DFT results

Task: estimate the r2SCAN meta-GGA result for a free-standing 0.59 nm diameter [2-1-10] nanowire of NbSi2 [P6222] (9 atoms per repeat, as Nb3Si6) (remark: partly reconstructed from the ideal cut; magnetic here, unlike the bulk, perhaps spuriously; functionals differ widely on its moments; another spin state competes).
Answer: largest atomic magnetic moment 0.15 μB, lowest atomic magnetic moment (negative if opposed to the largest) -0.04 μB and net sum of the atomic magnetic moments (per 9-atom cell) 0.26 μB

Task: estimate the RPBE on rescaled r²SCAN geometries result for an unsupported Ø 0.92 nm nanowire with [110] axial orientation, made of Nb$_{3}$Al [No. 223] (Al$_{7}$Nb$_{21}$ per period, 28 atoms in total) (remark: functionals differ widely on its moments).
Answer: largest atomic magnetic moment 0.16 μB, lowest atomic magnetic moment (negative if opposed to the largest) -0.02 μB and net sum of the atomic magnetic moments (per 28-atom cell) 0.69 μB

Q: What does PBEsol on rescaled r²SCAN geometries give for a free-standing 0.61 nm diameter [100] nanowire of RhSi [Pnma] (12 atoms per repeat, as Rh6Si6) (remark: functionals differ widely on its moments)?
A: The largest atomic magnetic moment is 0.00 μB.

Q: What does PBEsol on rescaled r²SCAN geometries give for a self-supporting film (orientation (10-11), thickness 2.9 nm) of Ti [No. 194] (26 atomic planes, both surfaces ending in Ti 0.37 Å above the adjacent plane as cut) (remark: functionals differ widely on its moments)?
A: The largest atomic magnetic moment is 0.39 μB, the lowest atomic magnetic moment (negative if opposed to the largest) is -0.02 μB and the net sum of the atomic magnetic moments (per 26-atom cell) is 1.04 μB.

Q: What does r²SCAN on rescaled PBEsol geometries give for a free-standing 1.1 nm thick (11-20) film of Co [P63/mmc] (9 atomic layers) (remark: a lower magnetic state may have been missed)?
A: The largest atomic magnetic moment is 2.04 μB, the lowest atomic magnetic moment (negative if opposed to the largest) is 1.80 μB and the net sum of the atomic magnetic moments (per 18-atom cell) is 33.56 μB.

Task: estimate the RPBE on rescaled r²SCAN geometries result for an unsupported Ø 1.06 nm nanowire with [001] axial orientation, made of TiSi [No. 62] (Ti$_{15}$Si$_{15}$ per period, 30 atoms in total).
Answer: largest atomic magnetic moment 0.62 μB, lowest atomic magnetic moment (negative if opposed to the largest) -0.02 μB and net sum of the atomic magnetic moments (per 30-atom cell) 1.71 μB

Task: estimate the r2SCAN meta-GGA result for an unsupported Ø 0.45 nm nanowire with [001] axial orientation, made of TiSi$_{2}$ [No. 63] (TiSi$_{3}$ per period, 4 atoms in total) (remark: partly reconstructed from the ideal cut; magnetic here, unlike the bulk, perhaps spuriously).
Answer: largest atomic magnetic moment 1.48 μB, lowest atomic magnetic moment (negative if opposed to the largest) -0.06 μB and net sum of the atomic magnetic moments (per 4-atom cell) 1.40 μB

Task: estimate the PBEsol on rescaled r²SCAN geometries result for a self-supporting film (orientation (111), thickness 3.04 nm) of ZrN [No. 225] (23-layer slab, Zr-terminated on both sides) (remark: functionals differ widely on its moments; another spin state competes).
Answer: largest atomic magnetic moment 0.08 μB, lowest atomic magnetic moment (negative if opposed to the largest) -0.08 μB and net sum of the atomic magnetic moments (per 23-atom cell) 0.00 μB

Task: estimate the r2SCAN meta-GGA result for an unsupported Ø 0.57 nm nanowire with [010] axial orientation, made of Ni$_{2}$Si [No. 62] (Ni$_{6}$Si$_{3}$ per period, 9 atoms in total) (remark: magnetic here, unlike the bulk, perhaps spuriously; functionals differ widely on its moments; another spin state competes).
Answer: largest atomic magnetic moment 0.43 μB, lowest atomic magnetic moment (negative if opposed to the largest) -0.02 μB and net sum of the atomic magnetic moments (per 9-atom cell) 1.19 μB

Task: estimate the PBEsol on rescaled r²SCAN geometries result for a self-supporting film (orientation (112), thickness 1.09 nm) of NbP [No. 109] (10 atomic layers thick, inequivalent surfaces, Nb-terminated top covered by an ordered fluorine overlayer at 3.4 atoms nm⁻²) (remark: functionals differ widely on its moments).
Answer: largest atomic magnetic moment 0.00 μB

Task: estimate the r2SCAN meta-GGA result for mode I cleavage on (310) in Si [No. 227] (cleaved through an atomic plane, its atoms divided between the two surfaces) (remark: this cut was chosen for its relaxed work, and a flat one may break fewer bonds).
Answer: largest atomic magnetic moment (at a rigid opening of 1.9 Å) 0.18 μB, largest atomic magnetic moment (at a rigid opening of 2.6 Å) 0.19 μB, largest atomic magnetic moment (at a rigid opening of 3.6 Å) 0.19 μB and largest atomic magnetic moment (rigidly separated, far apart) 0.21 μB

Task: estimate the PBEsol on rescaled r²SCAN geometries result for an unsupported Ø 1.15 nm nanowire with [100] axial orientation, made of Al$_{3}$Zr [No. 139] (D023, Al$_{18}$Zr$_{6}$ per 24-atom repeat) (remark: functionals differ widely on its moments).
Answer: largest atomic magnetic moment 0.00 μB

Q: What does PBEsol on rescaled r²SCAN geometries give for an unsupported Ø 0.82 nm nanowire with [001] axial orientation, made of HfSi$_{2}$ [No. 63] (Hf$_{4}$Si$_{8}$ per period, 12 atoms in total) (remark: functionals differ widely on its moments)?
A: The largest atomic magnetic moment is 0.00 μB.

Task: estimate the RPBE on rescaled PBEsol geometries result for a self-supporting film (orientation (100), thickness 1.21 nm) of Ni [No. 225] (7-atomic-layer-thick film).
Answer: largest atomic magnetic moment 0.74 μB, lowest atomic magnetic moment (negative if opposed to the largest) 0.64 μB and net sum of the atomic magnetic moments (per 7-atom cell) 4.80 μB

Q: What does r2SCAN meta-GGA give for an unsupported Ø 1.07 nm nanowire with [2-1-10] axial orientation, made of TaSi$_{2}$ [No. 180] (Ta$_{10}$Si$_{20}$ per period, 30 atoms in total) (remark: partly reconstructed from the ideal cut; magnetic here, unlike the bulk, perhaps spuriously; functionals differ widely on its moments)?
A: The largest atomic magnetic moment is 0.19 μB, the lowest atomic magnetic moment (negative if opposed to the largest) is -0.01 μB and the net sum of the atomic magnetic moments (per 30-atom cell) is 0.47 μB.

Q: What does r2SCAN meta-GGA give for (10-10) cleavage through a layer of substitutional Pt on Ta sites in TaN [No. 187] (WC-type, Pt at 2.95 atoms/nm² (1 per 4 primitive cells of the plane), neutral cell, cleavage between planes 1.70 Å apart, N outermost on one fracture face and Ta on the other) (remark: r2SCAN probably overstates the clean faces' magnetism)?
A: The largest atomic magnetic moment (at a rigid opening of 1.4 Å) is 0.55 μB, the largest atomic magnetic moment (at a rigid opening of 2.2 Å) is 0.66 μB and the largest atomic magnetic moment (rigidly separated, far apart) is 0.66 μB.

Q: What does r2SCAN meta-GGA give for a free-standing 0.46 nm diameter [110] nanowire of Al2Sc [Fd-3m] (5 atoms per repeat, as Al3Sc2) (remark: magnetic here, unlike the bulk, perhaps spuriously; a lower magnetic state may have been missed)?
A: The largest atomic magnetic moment is 0.39 μB, the lowest atomic magnetic moment (negative if opposed to the largest) is -0.09 μB and the net sum of the atomic magnetic moments (per 5-atom cell) is 0.34 μB.

Task: estimate the DFT (PBEsol) result for mode I cleavage on (001) in FePt [No. 123] (CuAu-type (L1_0), complementary Fe and Pt terminations, layers 1.86 Å apart before cleavage).
Answer: largest atomic magnetic moment (at a rigid opening of 1.4 Å) 3.01 μB, largest atomic magnetic moment (at a rigid opening of 1.9 Å) 3.00 μB, largest atomic magnetic moment (at a rigid opening of 2.6 Å) 2.98 μB, largest atomic magnetic moment (at a rigid opening of 3.6 Å) 2.97 μB and largest atomic magnetic moment (rigidly separated, far apart) 2.96 μB